First-principles data

Compound & Case & Functional & Remark & Result \\
\hline
AlH$_{2}$(N(CH$_{3}$)$_{2}$)* decomposition to AlH$_{2}$* and N(CH$_{3}$)$_{2}$* on the aluminum-terminated (10$\bar{1}$1) surface of Ni$_{2}$Al$_{3}$ & - & harmonic transition-state theory on r²SCAN+rVV10//rev-vdW-DF2 & the same calculation in rev-vdW-DF2 missed its lab check on barriers; only an estimate, as no saddle converged & log₁₀ of the forward rate constant k$_{f}$ (s⁻¹) at 200 °C 6.2; log₁₀ of the forward rate constant k$_{f}$ (s⁻¹) at 300 °C 7.4; log₁₀ of the forward rate constant k$_{f}$ (s⁻¹) at 400 °C 8.2; log10 of the site-normalized backward rate constant in s⁻¹ at unit coverages, 300 °C 7.7; reactive sticking coefficient at 300 °C (log10) 0.0 \\
SiCl$_{4}$* → SiCl$_{3}$* + Cl* step on Si-terminated NiSi$_{2}$(111) at a CH$_{3}$ precoverage of 3.5 nm⁻² & 1.15 nm² cell & harmonic transition-state theory on rev-vdW-DF2 & this method missed its lab check on clean surfaces' barriers; the saddle is mainly another motion than the bond's breaking & log₁₀ of the forward rate constant k$_{f}$ (s⁻¹) at 200 °C 2.9; log₁₀ of the forward rate constant k$_{f}$ (s⁻¹) at 300 °C 4.6; log₁₀ of the forward rate constant k$_{f}$ (s⁻¹) at 400 °C 5.7; log10 of the site-normalized backward rate constant in s⁻¹ at unit coverages, 300 °C -2.9; log₁₀ of the reaction probability per gas-surface collision at 300 °C, without blocking by the layer -7.7 \\
reaction IrCp(CO)2* → Ir(cyclo[CCHCHCHCH])(CO)2* + H* on Ir(111) precovered with 1.9 (Cp) per nm² & 1.61 nm² cell & harmonic transition-state theory on rev-vdW-DF2 & this method missed its lab check on clean surfaces' barriers; an adsorbate's ring lies on the surface, and has nearly left its metal; the layer has a lower arrangement that the search missed; may be too fast, as any rise to the separated fragments isn't counted & log₁₀ of the forward rate constant k$_{f}$ (s⁻¹) at 200 °C 8.3; log₁₀ of the forward rate constant k$_{f}$ (s⁻¹) at 300 °C 9.3; log₁₀ of the forward rate constant k$_{f}$ (s⁻¹) at 400 °C 9.9 \\
SiHCl$_{3}$* → SiCl$_{3}$* + H* on Ni/Si-terminated NiSi(111) with 1.9 (Cp) per nm² already adsorbed & 1.54 nm² cell & harmonic transition-state theory on rev-vdW-DF2 & this method missed its lab check on clean surfaces' barriers; the saddle is mainly another motion than the bond's breaking; may be too fast, as any rise to the separated fragments isn't counted & log₁₀ of the forward rate constant k$_{f}$ (s⁻¹) at 200 °C 9.3; log₁₀ of the forward rate constant k$_{f}$ (s⁻¹) at 300 °C 9.8; log₁₀ of the forward rate constant k$_{f}$ (s⁻¹) at 400 °C 10.1; log₁₀ of the reaction probability per gas-surface collision at 300 °C, without blocking by the layer -2.1 \\
surface decomposition of CH$_{3}$CH(CH$_{3}$)NCHCH$_{3}$* to CH$_{3}$CH(CH$_{3}$)NCCH$_{3}$* + H* on the Al termination of NiAl(100) & - & harmonic transition-state theory on r²SCAN+rVV10//rev-vdW-DF2 & the same calculation in rev-vdW-DF2 missed its lab check on barriers & log₁₀ of the forward rate constant k$_{f}$ (s⁻¹) at 200 °C 9.3; log₁₀ of the forward rate constant k$_{f}$ (s⁻¹) at 300 °C 10.0; log₁₀ of the forward rate constant k$_{f}$ (s⁻¹) at 400 °C 10.5; log10 of the site-normalized backward rate constant in s⁻¹ at unit coverages, 300 °C 7.8; reactive sticking coefficient at 300 °C (log10) 0.0 \\
the reaction CH4* → CH3* + H* on Al-terminated γ-TiAl(110) precovered with 10.2 CH3 per nm² & 1.37 nm² cell & harmonic transition-state theory on r²SCAN+rVV10//rev-vdW-DF2 & the same calculation in rev-vdW-DF2 missed its lab check on clean surfaces' barriers; the surface itself rearranges; the layer rearranges into a lower form than its reference; the layer has a lower arrangement that the search missed; counts from the reactant's rearranged layer; may include a further rebuilding of the surface; the slab's lower magnetic state isn't used & log₁₀ of the forward rate constant k$_{f}$ (s⁻¹) at 200 °C -12.7; log₁₀ of the forward rate constant k$_{f}$ (s⁻¹) at 300 °C -8.9; log₁₀ of the forward rate constant k$_{f}$ (s⁻¹) at 400 °C -6.2 \\
reaction Ru(cymene)(chd)* → Ru(cymene)* + chd* on Ru(10-11) & chd: 1,3-cyclohexadiene, cymene: p-cymene & harmonic transition-state theory on RPBE//rev-vdW-DF2 & the path may rise further; only an estimate, as no saddle converged; the reactant is unbound in this method, so this means little & log₁₀ of the forward rate constant k$_{f}$ (s⁻¹) at 200 °C 2.2; log₁₀ of the forward rate constant k$_{f}$ (s⁻¹) at 300 °C 4.1; log₁₀ of the forward rate constant k$_{f}$ (s⁻¹) at 400 °C 5.4 \\
the reaction Rh(MeCp)(chd)* → Rh(cyclo[CH2CHCHCHCHCH])(MeCp)* + H* on Rh(211) & chd: 1,3-cyclohexadiene & harmonic transition-state theory on optB88-vdW//rev-vdW-DF2 & the same calculation in rev-vdW-DF2 missed its lab check on barriers; an adsorbate's ring lies on the surface, and has nearly left its metal; DFT didn't follow the whole path & log₁₀ of the forward rate constant k$_{f}$ (s⁻¹) at 200 °C 12.3; log₁₀ of the forward rate constant k$_{f}$ (s⁻¹) at 300 °C 12.4; log₁₀ of the forward rate constant k$_{f}$ (s⁻¹) at 400 °C 12.5 \\